We ran MS2 on tetragonal GaBIn2P4 in P-4m2 (1 + 1 superlattice) (remark: doubtful) and found that its effective mass of electrons is 0.26 m0.

When orthorhombic InAl2N3 in Imm2 is calculated with PBEsol+D3(BJ), the effective mass of electrons is 0.22 m0.

When ScAlB2N4 in P3m1 (2 + 2 superlattice) is calculated with DFT-PBE, the effective mass of electrons is 1.33 m0.

We ran DFT-PBE on rhombohedral KLiTa2O6 in R3 (remark: doubtful: the result may have an error that comes from the set-up or the analysis) and found that its effective mass of electrons is 0.72 m0.

When orthorhombic SnGeSTe in Pmc2_1 is calculated with DFT-r2SCAN, the effective mass of electrons is 0.39 m0.

When tetragonal Mg4SiGe in P4/nmm (2 + 2 superlattice) is calculated with DFT-r2SCAN (remark: doubtful), the effective mass of electrons is 0.25 m0.

We ran DFT (LDA) on rhombohedral CuTaO3 in R-3c and found that its effective mass of electrons is 0.55 m0.

When monoclinic Zr2S3Te in C2 is calculated with DFT-PBEsol, the effective mass of electrons is 0.96 m0.